First-principles data

Sc4Pd2AgIn (R-3m) was studied in rMS-RPBEl, where its density of states within about 0.2 eV of the Fermi energy equals 0.627 states/eV per atom.
Within PBEsol, HgCd3Zn4Te8 (R3m) (+2.4% shear deformation between [0001] and [1-100]) is found to have a hole eff. mass (directional harmonic avg.) of 0.122 m_0, a strain energy of 0.915 meV per atom and a σ_shear of 0.390 GPa.
Cd6S5Te (R3) (-0.5% uniaxial deformation along [1-100]) was studied in HSE06, where its calculated band gap equals 1.88 eV.
Hf5Ni3 (P4/mmm) was studied in rev-vdW-DF2, where its density of states within about 0.2 eV of the Fermi energy equals 0.904 states/eV per atom.
BeCu2PbTe4 (Fmm2) was studied in PBEsol, where its density of states within about 0.4 eV of the Fermi energy equals 0.413 states/eV per atom and its energy relative to the ordered I-4 structure equals -2.881 meV per atom.
Ta2WGe2 (P4/mbm) was studied in rev-vdW-DF2 (remark: without LO-TO splitting), where its highest phonon wavenumber at q = 0 (without LO–TO splitting) equals 277 cm^-1.
Li2PbPH (Cmcm) was studied in SevenNet-0 (machine-learned potential) (remark: doubtful: it relaxed to a cell whose proportions differ from the given one's by over 8%), where its lowest Γ-point phonon frequency excluding acoustic modes (imaginary reported as negative) equals -534.2 cm^-1.
Within r²SCAN+D3(BJ), Zr3Se2Te4 (P-3m1) (-2.25% (0001) biaxial strain) is found to have an out-of-plane strain ε⊥ for the (0001) orientation of 1.195 %.
Within MACE-MPA-0 (machine-learned potential), Nb4Zn (Fmmm) is found to have a bulk elastic modulus of 165 GPa.
Pt2Cu4Al (R3m) was studied in EAM (force field) (remark: without LO-TO splitting), where its highest phonon wavenumber at q = 0 (without LO–TO splitting) equals 277 cm^-1.
TaCu2 (Cmcm) was studied in PET-OMat-S (machine-learned potential), where its formation energy from the elements equals 0.13 eV atom⁻¹.
VTa3B4 (Pmm2) was studied in r2SCAN, where its density ρ equals 12.30 g/cc, its average nearest-neighbor distance ⟨dNN⟩ equals 2.107 Å, its a-axis lattice constant equals 3.109 Å, its b-axis lattice constant equals 3.235 Å, its lattice parameter c equals 8.550 Å and its average of the 7 shortest interatomic distances from the V site equals 2.355 Å.